First-principles data

With the study of a defect in HSE06 (on r2SCAN's structures), we obtain for a $\mathrm{Ge_{Al}}$ center in chalcopyrite Ga$_{0.5}$Al$_{0.5}$As a defect acceptor ionization energy E$_{A}$ − E$_{V}$ calculated with HSE06 of 2.04 eV.